DFT results

An interstitial cobalt atom in diamond-cubic Ge (expt. lattice, Q = +1, S = 1, quasi-Td local symmetry) was studied in DD-PBE0 on HSE06 geometries, where its net unpaired spin on all cobalt atoms combined equals 1.70 electrons and its net unpaired spin on all germanium atoms combined equals 0.30 electrons.